{"compound": "orthorhombic In2GaPAs2", "space_group": "Imm2, #44", "method": "DFT (PBEsol)", "formation energy [eV per atom]": -0.23}
{"compound": "rhombohedral V2GaC (vanadium gallium carbide)", "space_group": "R-3m, #166", "method": "HSE06 hybrid DFT", "formation energy [eV per atom]": -0.56}